When a vacuum-separated Hf0.5Zr0.5O2 (111) slab containing 2 cation planes and constructed from the non-centrosymmetric orthorhombic structure (space group Pca2_1) (polar axis c, Hf and Zr in alternate planes, with 4 H2O taken up on each face per 45 Å² cell) is calculated with r²SCAN+rVV10 (remark: not checked against measurements), the Δd_1,2/d_bulk (cation layers counted from the positive-polarization face) is 1.4 %.
When a free-standing (100) film of 3 cation layers cut from body-centred tetragonal (P42/mnm) AlN (indexed on a 5.3 × 5.3 × 3.1 Å cell, bare) is calculated with r²SCAN+rVV10 (remark: this method missed its lab check), the relative change in interlayer spacing from the bulk value for cation layers 1 and 2 (layer 1 at the surface, mean of the two faces) is -7.2 %.
When a free-standing slab model of the (100) surface of polar orthorhombic Pmn2_1 HfO2 containing 8 cation layers (indexed on a 3.4 × 5.1 × 3.8 Å cell, bare) is calculated with r²SCAN+rVV10 (remark: this method missed its lab check), the relative change in interlayer spacing from the bulk value for cation layers 1 and 2 (layer 1 at the surface, mean of the two faces) is -21.4 %, the relative change in interlayer spacing from the bulk value for cation layers 2 and 3 (layer 1 at the surface, mean of the two faces) is 13.8 %, the relative change in interlayer spacing from the bulk value for cation layers 3 and 4 (layer 1 at the surface, mean of the two faces) is -8.0 % and the relative change in interlayer spacing from the bulk value for cation layers 4 and 5 (layer 1 at the surface, mean of the two faces) is 6.6 %.
We ran r²SCAN+rVV10 on a free-standing (010) film of 8 cation layers cut from non-polar orthorhombic (Pbcn) ZrO2 (indexed on a 5.0 × 5.6 × 5.2 Å cell, bare) (remark: this method missed its lab check; the Pbcn crystal isn't quite a minimum; the film left that phase as it relaxed, and what it became depends on the search) and found that its relative change in interlayer spacing from the bulk value for cation layers 1 and 2 (layer 1 at the surface, mean of the two faces) is -5.2 %, its relative change in interlayer spacing from the bulk value for cation layers 2 and 3 (layer 1 at the surface, mean of the two faces) is -5.6 %, its relative change in interlayer spacing from the bulk value for cation layers 3 and 4 (layer 1 at the surface, mean of the two faces) is -6.0 % and its relative change in interlayer spacing from the bulk value for cation layers 4 and 5 (layer 1 at the surface, mean of the two faces) is -6.1 %.
We ran r²SCAN+rVV10 on a substrate-free (010) film of beta-Ga2O3 (C2/m) made up of 3 cationic layers (indexed on a 12.2 × 3.0 × 5.8 Å cell, bare) (remark: this method missed its lab check; the film left that phase as it relaxed, and what it became depends on the search) and found that its relative change in interlayer spacing from the bulk value for cation layers 1 and 2 (layer 1 at the surface, mean of the two faces) is 1.2 %.
We ran r²SCAN+rVV10 on a free-standing brookite TiO2(100) slab with 3 cation layers (indexed on a 9.2 × 5.4 × 5.1 Å cell, bare) (remark: this method missed its lab check) and found that its deviation of the cation interplanar spacing d_1,2 from its bulk value (planes indexed from the higher-vacuum-level surface) is -0.8 % and its deviation of the cation interplanar spacing d_2,3 from its bulk value (planes indexed from the higher-vacuum-level surface) is -4.9 %.